Simulation summary

r2SCAN+D3(BJ) run on titanium vanadium germanide TiVGe (P4/nmm), (001)-oriented surface, film thickness 21.0 Å finished: net magnetic moment μ = 0.18 μ_B/atom
HSE06 hybrid DFT run on Mg-Fe-Rh compound MgFe₄Rh₅ (P4/mmm), (110)-oriented surface, film thickness 6.3 Å finished: net magnetic moment μ = 1.85 μ_B/atom